Computed values

At the DD-PBE0 on HSE06 geometries level, an As–vacancy defect pair (AsGe–VGe) in diamond-cubic germanium (Fd-3m, #227) (at the measured lattice, charge -2, spin 1/2, about Cs symmetry, nucleus: Ge with 3 Ge at 2.48 to 2.53 Å, with the most spin, mean of 2 alike) (remark: probably depends on the cell's size; sensitive to the k-mesh) shows a site spin magnetisation (Voronoi-cell integration) of 0.133 electrons.
According to r2SCAN meta-GGA, La on the Ta site (LaTa) in hexagonal tantalum diboride (P6/mmm, #191) (remark: not checked against measurements; the ideal crystal is unstable in this method) has a dissolution energy of La with elemental bulk La and Ta as reference states of 3.68 eV.